Calculated properties

[r2SCAN] VAu in P4/nmm, at 4 GPa: electronic density of states near the Fermi level (within about 0.2 eV) = 0.594 states/eV per atom, average electron speed at the Fermi level = 3.743 10⁵ m/s, spin polarization around the Fermi energy = 26.14 %, maximum local spin moment = 0.825 μ_B
[rev-vdW-DF2] B1 barium oxide, +0.8% uniaxial strain along [001]: calculated band-gap energy = 2.0 eV; vs observed: unstrained BaO (rocksalt, Fm-3m): band gap = 4.0 eV
[PBEsol] In2GaAsBi2 in #8, on the lattice of In2GaAsSb2: electronic density of states near the Fermi level (within about 0.2 eV) = 0.381 states/eV per atom
[r2SCAN] Y2PdAg in Amm2 (remark: without LO-TO splitting): highest-frequency Γ mode without LO–TO splitting = 172 cm^-1
[PBEsol] Pt2CoAl in #123: electronic density of states near the Fermi level (within about 0.2 eV) = 1.069 states/eV per atom, average electron speed at the Fermi level = 2.288 10⁵ m/s, spin polarization around the Fermi energy = -63.40 %, Hill shear modulus = 100.6 GPa, modulus of elasticity (Hill average) = 262.6 GPa, elastic constant C11 = 313.6 GPa
[PET-MAD-S 1.6 (machine-learned potential)] Hf2WB2 in #127: cell volume per atom = 13 Å^3/atom
[PBEsol] Ti3TaSn2 in #164: resistivity ρ at 300 K = 71 μΩ·cm
[HSE06] Zn3SSe2 in #157: calculated band-gap energy = 2.6 eV